orthorhombic magnesium zinc selenide (Mg$_5$ZnSe$_6$) in Cmmm, #65 / LDA / theoretical largest energy gap near the Fermi level 0.475 eV / theoretical highest occupied to lowest unoccupied eigenvalue gap 0.475 eV
monoclinic GeCSi$_6$ in Cm, #8, (010) surface, 3.7-Å-thick slab / PBEsol / EA 4.3 eV
monoclinic Mo$_4$S$_5$Te$_2$Se in Pm, #6 / r2SCAN (remark: doubtful: it includes the strain energy of another functional's geometry) / formation energy -0.7 eV/atom
monoclinic PtPdSe$_2$S$_2$ in Pc, #7 / GLLB-SC / hole effective mass (harmonic mean over directions) 0.696 m_e
D022 VNi3 in I4/mmm, (100) surface, 7.0 Å film / r2SCAN / theoretical VBM–CBM gap 0.0 eV
VRuSi in F-43m, (110) surface, 10.0 Å film / PBEsol / workfunction 4.2 eV
hexagonal NaHg$_2$ intermetallic in P6/mmm, #191, (10$\bar{1}$0) surface, 13.4-Å-thick slab / PBE / DOS near E$_F$ (about ±0.2 eV) 0.383 states/eV per atom
cubic Si$_4$Ge$_3$C in P$\bar{4}$3m, #215 / GFN1-xTB (tight binding) / DOS near E$_F$ (about ±0.4 eV) 0.168 states/eV per atom / Γ-point frequency of the computational cell's topmost phonon branch 428.5 cm^-1 / formation energy referenced to the F$\bar{4}$3m phases of SiGe and SiC 138.2 meV per atom
Fe, (0001)-oriented film, approx. thickness 10 Å, Co instead of the outermost Fe / optB88-vdW (remark: doubtful) / workfunction 5.4 eV
trigonal iron zinc mercury antimonide (Fe$_2$ZnHgSb$_4$) in P$\bar{3}$m1, #164 / PBEsol / DOS near E$_F$ (about ±0.4 eV) 0.798 states/eV per atom / spin polarization P close to the Fermi level -47.58 % / maximum spin magnetic moment on a single atom 1.310 Bohr magnetons
eta2-AlCu in C2/m, Sn substituting for Al (next to 6 Al and 6 Cu), 10% Sn / PBE / DOS near E$_F$ (about ±0.4 eV) 0.234 states/eV per atom
orthorhombic ordered Hf$_{0.5}$Ti$_{0.5}$O$_2$ in P2$_1$2$_1$2, #18, (010) surface, 5.1-Å-thick slab / rVV10 / valence band maximum below the vacuum level 6.8 eV
monoclinic Pb$_3$S$_2$Se in C2/m, #12, (100) surface, 6.4-Å-thick slab / PW91 / EA 4.4 eV
orthorhombic ordered W$_{0.5}$Mo$_{0.5}$ in Cmmm, #65, (010) surface, 4.5-Å-thick slab / PW91 (remark: doubtful: it includes the strain energy of another functional's geometry) / surface energy σ 2.8 J m-2
ordered In0.25Ga0.25Al0.5N in I-4, tetragonal, (100) slab, slab thickness = 9.2 Å / HSE06@PBE / valence band maximum below the vacuum level 5.5 eV
monoclinic Na$_2$Ag$_2$Sb$_4$Se$_7$S in Cm, #8 / PBEsol / volume 24 Å³/atom